r2SCAN + harmonic transition-state theory predicts that a silicon dangling bond with two O back-bonds and one Si back-bond near the SiO2/Si(111) interface (1.4 Å into the amorphous SiO2 from interface 1, total charge 0, reaction: Si• + H2 → Si-H + H) (remark: one path at one site in one model; the released atom ends up bonded, not free; an end point may not be fully relaxed; more than one step, with one saddle converged; only H's modes are counted; no tunnelling; the same calculation in HSE06 missed its lab check) has a forward H/D kinetic isotope effect at 125 °C of 4.1 and a forward H/D kinetic isotope effect at 400 °C of 2.8.

r2SCAN + harmonic transition-state theory gives oxygen vacancy (V_O) close to the interface between amorphous HfO2 and amorphous InGaZn4O7 (2.9 Å into the amorphous InGaZn4O7 from interface 2, total charge +2, reaction: H in the O vacancy + H on a nearby anion → the vacancy + H2) (remark: one path at one site in one model; the reactants have a lower arrangement; only H's modes are counted; no tunnelling; not checked against measurements) a forward H/D kinetic isotope effect at 125 °C of 3.3 and a forward H/D kinetic isotope effect at 400 °C of 2.2.

r2SCAN + harmonic transition-state theory gives a Si dangling bond back-bonded to three C atoms near the interface of SiO2 on the polar faces of 4H-SiC (model 3) (0.6 Å into the 4H-SiC from interface 1, the Si face, (0001), of 4H-SiC against SiO2, total charge +1, reaction: Si-H + H in a bond of the channel → bare Si + H2) (remark: one path at one site in one model; only H's modes are counted; no tunnelling; the same calculation in HSE06 missed its lab check) a forward H/D kinetic isotope effect at 125 °C of 2.7, a forward H/D kinetic isotope effect at 400 °C of 1.9, a H/D KIE for the reverse step at 125 °C of 1.8 and a H/D KIE for the reverse step at 400 °C of 1.9.

r2SCAN + harmonic transition-state theory predicts that oxygen vacancy (V_O) close to the interface between amorphous Al2O3 and amorphous InGa3Zn2O8 (0.4 Å into the amorphous Al2O3 from interface 2, total charge +1, reaction: H in the O vacancy → the vacancy + H on a nearby anion) (remark: one path at one site in one model; only H's modes are counted; no tunnelling; not checked against measurements) has a forward H/D kinetic isotope effect at 125 °C of 2.1 and a forward H/D kinetic isotope effect at 400 °C of 1.7.

r2SCAN + harmonic transition-state theory predicts that an N dangling bond (backed by two Si) near the interface of nitrided SiO2 on Si0.75Ge0.25(110) strained to Si (0.3 Å into the amorphous SiO2 from interface 2, total charge 0, reaction: N-H → bare N + H in a nearby bond) (remark: one path at one site in one model; the bonds that change differ from those named; only H's modes are counted; no tunnelling; not checked against measurements) has a forward H/D kinetic isotope effect at 125 °C of 4.6, a forward H/D kinetic isotope effect at 400 °C of 2.6, a H/D KIE for the reverse step at 125 °C of 2.1 and a H/D KIE for the reverse step at 400 °C of 1.7.

r2SCAN + harmonic transition-state theory gives oxygen vacancy (V_O) close to the interface between amorphous Al2O3 and amorphous InGaZn4O7 (6.7 Å into the amorphous InGaZn4O7 from interface 2, total charge 0, reaction: the O vacancy + H2 → 2 H on its cations) (remark: one path at one site in one model; only H's modes are counted; no tunnelling; not checked against measurements) a forward H/D kinetic isotope effect at 125 °C of 4.8 and a forward H/D kinetic isotope effect at 400 °C of 2.9.

r2SCAN + harmonic transition-state theory gives a near-interface Ga dangling bond backed by three N, SiO2 on the polar faces of GaN (0.7 Å into the GaN from interface 1, the Ga face, (0001), of GaN against SiO2, total charge +1, reaction: Ga-H + H on an anion → bare Ga + H2) (remark: one path at one site in one model; only H's modes are counted, with one too many at the saddle; no tunnelling; not checked against measurements) a forward H/D kinetic isotope effect at 125 °C of 1.9, a forward H/D kinetic isotope effect at 400 °C of 1.4, a H/D KIE for the reverse step at 125 °C of 1.3 and a H/D KIE for the reverse step at 400 °C of 1.2.

r2SCAN + harmonic transition-state theory gives an O vacancy near the interface of HfO2/SiO2 on Si(001) (0.1 Å into the amorphous SiO2 from interface 3, the second interface of SiO2 with HfO2, total charge +1, reaction: H in the O vacancy → the vacancy + H on a nearby anion) (remark: one path at one site in one model; only H's modes are counted; no tunnelling; not checked against measurements) a forward H/D kinetic isotope effect at 125 °C of 1.9 and a forward H/D kinetic isotope effect at 400 °C of 1.6.

r2SCAN + harmonic transition-state theory predicts that a silicon dangling bond back-bonded to three nitrogen atoms near the interface of Si3N4 with the (1-100) surface of GaN (5.0 Å into the amorphous Si3N4 from interface 2, total charge 0, reaction: Si• + H2 → Si-H + H) (remark: one path at one site in one model; the released atom ends up bonded, not free; an end point may not be fully relaxed; the bonds that change differ from those named; more than one step, with one saddle converged; only H's modes are counted; no tunnelling; not checked against measurements) has a forward H/D kinetic isotope effect at 125 °C of 5.1 and a forward H/D kinetic isotope effect at 400 °C of 2.9.

r2SCAN + harmonic transition-state theory predicts that oxygen vacancy (V_O) close to the interface between amorphous Al2O3 and amorphous InGaZnO4 (2.0 Å into the amorphous Al2O3 from interface 1, total charge +1, reaction: H in the O vacancy → the vacancy + H on a nearby anion) (remark: one path at one site in one model; only H's modes are counted; no tunnelling; not checked against measurements) has a forward H/D kinetic isotope effect at 125 °C of 2.1 and a forward H/D kinetic isotope effect at 400 °C of 1.7.

r2SCAN + harmonic transition-state theory predicts that an As dangling bond backed by one As atom, one Ga atom and one In atom near the Al2O3 interface with the As-terminated (001) face of In0.5Ga0.5As (1.4 Å into the In0.5Ga0.5As from interface 2, the lower As-terminated (001) face of In0.5Ga0.5As against Al2O3, total charge +1, reaction: As-H + H on an anion → bare As + H2) (remark: one path at one site in one model; the bonds that change differ from those named; only H's modes are counted; no tunnelling; not checked against measurements) has a forward H/D kinetic isotope effect at 125 °C of 3.7 and a forward H/D kinetic isotope effect at 400 °C of 2.3.

r2SCAN + harmonic transition-state theory gives V_N near the Al2O3/GaN(0001) interface (1.5 Å into the GaN from interface 1, the Ga face, (0001), of GaN against Al2O3, total charge +1, reaction: the N vacancy + H2 → 2 H on its cations) (remark: one path at one site in one model; only H's modes are counted; no tunnelling; not checked against measurements) a forward H/D kinetic isotope effect at 125 °C of 3.1, a forward H/D kinetic isotope effect at 400 °C of 2.4, a H/D KIE for the reverse step at 125 °C of 1.5 and a H/D KIE for the reverse step at 400 °C of 1.4.